First-principles data

HfW2N3 (P-3m1) was studied in DFT-PBEsol, where its electronic DOS in a window of about ±0.2 eV centered on the Fermi energy equals 0.389 states/eV per atom. Within WC, CuSn4 (Ccce) is found to have an electronic DOS in a window of about ±0.2 eV centered on the Fermi energy of 0.431 states/eV per atom. C5GeSi4 (R3m) was studied in GFN1-xTB (tight binding), where its electronic DOS in a window of about ±0.2 eV centered on the Fermi energy equals 0.151 states/eV per atom. Within LAK, O5VW (I4mm) is found to have an electronic DOS in a window of about ±0.2 eV centered on the Fermi energy of 0.321 states/eV per atom. TiNbCu4 (F-43m) (+3% biaxial strain in the (001) plane, other dimensions held) was studied in DFT-PBE, where its electronic DOS in a window of about ±0.2 eV centered on the Fermi energy equals 1.783 states/eV per atom. Within WC, NbO6TiZr (P3m1) is found to have an electronic DOS in a window of about ±0.2 eV centered on the Fermi energy of 0.459 states/eV per atom, a spin polarization around the Fermi energy of 96.81 % and a maximum site-projected spin moment of 0.464 μ_B. Within revPBE, MnCo (Pm-3m) is found to have an electronic DOS in a window of about ±0.2 eV centered on the Fermi energy of 0.856 states/eV per atom, a mean Fermi velocity ⟨vF⟩ of 3.272 10⁵ m/s, a spin polarization around the Fermi energy of 84.43 % and a maximum site-projected spin moment of 2.823 μ_B. D03 LaMg3 was studied in DFT-PBEsol, where its electronic DOS in a window of about ±0.2 eV centered on the Fermi energy equals 0.520 states/eV per atom, its mean Fermi velocity ⟨vF⟩ equals 5.412 10⁵ m/s, its intraband plasma frequency ωp (isotropic average) equals 4.075 eV and its direction-averaged resistivity scaling figure of merit (ρ0λ) equals 16.63 10⁻¹⁶ Ω m².